{"formula": "LiAg2(BF4)F2", "sg": "P1", "xc": "r²SCAN", "nearest neighbours (B–F) [Å]": 1.39, "nearest neighbours (Li–F) [Å]": 1.83, "nearest neighbours (Ag–F) [Å]": 2.19}